Calculated properties

crystal  system  method  remark  result
hydrogen-terminated (100) surface of Si0.5Ge0.5 (2×1 reconstruction, one H per dimer atom)  reaction Si-H* + BCl3 → Si-BCl2* + HCl (ligand exchange on a hydrogen-ended surface), surface cell area 1.22 nm²  transition-state theory on RPBE//r2SCAN+rVV10  not checked against measurements; one random arrangement of the alloy  log10 of the rate of crossing the barrier in s⁻¹ (from the gas at 1 Torr, per free site, 100 °C) -23.9; log10 of the rate of crossing the barrier in s⁻¹ (from the gas at 1 Torr, per free site, 200 °C) -18.4; log10 of the rate of crossing the barrier in s⁻¹ (from the gas at 1 Torr, per free site, 300 °C) -14.8; log10 of the rate of crossing the barrier in s⁻¹ (from the gas at 1 Torr, per free site, 400 °C) -12.2
silicon (100)-(2×1) with a single bromine on each dimer atom  etch step (*Si)2(*SiBr)SiBr + Br2(g) → (*Si)(*SiBr)SiBr2 + *SiBr (Br2 breaking the Si-Si back bond), surface unit cell of 1.18 nm²  transition-state theory on r2SCAN+rVV10  this method missed its lab check on barriers; a lower path may exist  log10 of the rate of crossing the barrier in s⁻¹ (from the gas at 1 Torr, per free site, 25 °C) -29.7; log10 of the rate of crossing the barrier in s⁻¹ (from the gas at 1 Torr, per free site, 250 °C) -16.1; log10 of the rate of crossing the barrier in s⁻¹ (from the gas at 1 Torr, per free site, 600 °C) -8.7; log10 of the rate constant of crossing the barrier in s⁻¹ (from the adsorbed state, 25 °C) -22.9; log10 of the rate constant of crossing the barrier in s⁻¹ (from the adsorbed state, 250 °C) -7.9; log10 of the rate constant of crossing the barrier in s⁻¹ (from the adsorbed state, 600 °C) 0.1